[TM] trigonal In₃AlNAs₃ (No. 156), +1.2% biaxial strain in the (0001) plane: theoretical energy gap = 0.0 eV
[hybrid DFT (HSE06)] tetragonal FeBiO₄ (No. 88), at 6 GPa (remark: doubtful: the run may have ended in a false, metastable or unconverged electronic or spin state): theoretical energy gap = 0.0 eV
[HSE06+D3] Xe (Im-3m), +2.4% shear strain between [001] and [110]: theoretical energy gap = 7.4 eV; vs lab value: unstrained Xe (solid, Fm-3m): band gap = 9.27 eV
[LC-ωPBE] trigonal NaInHfF₆ (No. 149), +1% biaxial strain in the (10-10) plane: theoretical energy gap = 10.6 eV
[hybrid DFT (HSE06)] cristobalite-type germanium oxide (No. 92), +1% uniaxial strain along [100]: theoretical energy gap = 5.5 eV; vs lab value: unstrained GeO2 (rutile, P42/mnm): optical gap = 5.35 eV (direct-allowed transition)
[PBEsol+DMFT] monoclinic ZrMnO₄ (No. 14), on the lattice of TiMnO4: theoretical energy gap = 2.1 eV
[LDA (VWN)] FePt2Ni (P4/mmm): theoretical energy gap = 0.0 eV
[PBEsol0] monoclinic K₃MgZn₂As₃O₁₂ (No. 5): theoretical energy gap = 5.9 eV
[DFT (PBEsol)] triclinic Ag₃AuSb₄Te₄ (No. 2), P-1 order with 33% unlike pairs: theoretical energy gap = 0.0 eV
[HSE12s] tetragonal UCuP₂ (No. 139), +4.5% biaxial strain in the (001) plane: theoretical energy gap = 0.0 eV
[hybrid DFT (HSE06)] orthorhombic Mg₂ZnAl (No. 38): theoretical energy gap = 0.0 eV
[r²SCAN+rVV10] hexagonal ScRhGe (No. 189), +0.8% uniaxial strain along [11-20]: theoretical energy gap = 0.0 eV
[GW (G0W0 from PBE)] monoclinic elemental silicon (No. 12): theoretical energy gap = 0.8 eV; vs lab value: Si (cubic, Fd-3m): band gap = 1.11 eV
[DFT (PBEsol)] SbNiH6 (R-3), at 3 GPa: theoretical energy gap = 0.0 eV
[evGW@r²SCAN] trigonal ordered CdBe₂Se₁.₅Te₁.₅ (No. 156): theoretical energy gap = 1.8 eV
[hybrid DFT (HSE06)] trigonal GaAlNAs (No. 156): theoretical energy gap = 0.0 eV
[HISS+SOC] monoclinic LaNiAl (No. 12), +2.25% shear strain between [010] and [100]: theoretical energy gap = 0.0 eV; vs lab value: unstrained LaNiAl (phase not stated): band gap = 0 eV (a metal, no gap)
[hybrid DFT (HSE06)] Ba4Zr3O10 (I4/mmm): theoretical energy gap = 4.7 eV
[AM05] monoclinic C₅H₅Cl₃Ti (No. 11), at 1.5 GPa: theoretical energy gap = 2.5 eV
[DFT (r2SCAN)] trigonal YScAu₂Pb₂ (No. 156): theoretical energy gap = 0.0 eV
[hybrid DFT (HSE06)] SrLiAs (P63/mmc): theoretical energy gap = 1.9 eV
[DFT (PBEsol)] trigonal Ga₂NSb (No. 156), at 5 GPa: theoretical energy gap = 0.0 eV
[hybrid DFT (HSE06)] Mg2Y6N (Fm-3m): theoretical energy gap = 0.0 eV
[AM05] Sr2AlNbO6 (Fm-3m), -3% biaxial strain in the (001) plane: theoretical energy gap = 3.0 eV